Computed values

At the DFT-r2SCAN level, Al1 La3 Te6 (Cmc2$_1$, no. 36) shows a volume of 36.5 Å³ per atom. At the r2SCAN+rVV10 level, Cs1 Sc1 Se2 (R$\bar{3}$m, no. 166) shows a volume of 28.7 Å³ per atom. According to DFT-r2SCAN, Be1 Cs1 O4 V1 (F$\bar{4}$3m, no. 216) has a volume of 16.4 Å³ per atom. According to DFT-r2SCAN, Ca2 Ce1 Li1 S3 Se1 (Pnma, no. 62) has a volume of 22.9 Å³ per atom.